Computed values

NbV<sub>2</sub>O<sub>6</sub> in P2<sub>1</sub>/c, no. 14 was studied in r²SCAN+U, where its ΔE<sub>f</sub> equals -2.71 eV atom⁻¹.

MnBe<sub>4</sub>Al in F-43m, no. 216 was studied in r2SCAN meta-GGA, where its ΔE<sub>f</sub> equals -0.18 eV atom⁻¹.

Within HSE06 hybrid DFT, anti-CdCl2-type Cs<sub>2</sub>O in R-3m, no. 166 is found to have a calculated energy band gap of 1.93 eV. In the lab, Cs2O (R-3m) shows a band gap of 2.0 eV (approximate).

Within r2SCAN meta-GGA, YHfGe<sub>2</sub>N<sub>5</sub> in Pnma, no. 62 is found to have a density of 6.40 g/cm³, an energy relative to competing phases of 59 meV atom⁻¹ and an energy of cohesion of 5.64 eV atom⁻¹.

Within r2SCAN meta-GGA, Hf<sub>3</sub>Fe<sub>3</sub>GaGe<sub>2</sub> in P-62m, no. 189 is found to have a maximum on-site magnetic moment of 2.34 μ_B, a spontaneous magnetization of 0.00 T, a magnitude of the spin polarization at the Fermi level of 0.00 % and a ferromagnetic stabilization energy relative to the lowest competing magnetic order of -62 meV per magnetic atom.

La<sub>4</sub>AsO<sub>2</sub> in P3, no. 143 was studied in r²SCAN+rVV10, where its atomic volume equals 23.6 Å³/atom.

Sc(IO<sub>3</sub>)(SeO<sub>4</sub>) in P3, no. 143 was studied in HSE06 hybrid DFT, where its calculated energy band gap equals 5.76 eV.

Within HSE06 hybrid DFT, Mg<sub>2</sub>Ti<sub>3</sub>O<sub>8</sub> in R-3m, no. 166 is found to have a Young's modulus E from the HSE06 hybrid functional of 169 GPa, a G<sub>HSE06</sub> of 68 GPa, a HSE06 bulk modulus of 107 GPa and a specific modulus of elasticity of 47.8 GPa cm³/g.

LaAlSiS<sub>5</sub> in P3<sub>1</sub>, no. 144 was studied in r²SCAN+rVV10, where its atomic volume equals 22.7 Å³/atom.

Within r2SCAN meta-GGA, the (110) facet of NaFeCr<sub>4</sub>S<sub>8</sub> in F-43m, no. 216 is found to have a specific surface energy of 0.65 J/m².

Within r²SCAN+rVV10, LaCr<sub>3</sub>As<sub>3</sub> in R3m, no. 160 is found to have an atomic volume of 19.9 Å³/atom.

Within r2SCAN meta-GGA, RbCoO<sub>2</sub> in Pna2<sub>1</sub>, no. 33 is found to have a ΔE<sub>f</sub> of -1.42 eV atom⁻¹.

ZnAl2GeSe6 in P-4 was studied in r²SCAN+rVV10, where its density equals 4.51 g/cm³, its energy relative to competing phases equals 9 meV atom⁻¹ and its energy of cohesion equals 3.71 eV atom⁻¹.

Within r2SCAN meta-GGA, Ni9Sn in P4/m is found to have a density of 9.46 g/cm³, an energy relative to competing phases of 54 meV atom⁻¹, an energy of cohesion of 4.51 eV atom⁻¹ and a density of states at the Fermi level of 1.30 per eV per atom.

Within r2SCAN meta-GGA, the (211) facet of Mn<sub>2</sub>WSi in Fm-3m, no. 225 (spin-unpolarized) is found to have a specific surface energy of 3.46 J/m².

TiFeAs<sub>2</sub> in P-3m1, no. 164 was studied in r2SCAN meta-GGA, where its modulus of rigidity equals 65 GPa and its modulus of elasticity equals 160 GPa.